ZrCe<sub>2</sub>O<sub>6</sub> (P2<sub>1</sub>/m); HSE; theoretical VBM–CBM gap: 3.48 eV
W<sub>3</sub>Ti<sub>2</sub>N<sub>5</sub> (Ama2); GGA-PBEsol; theoretical VBM–CBM gap: 0.00 eV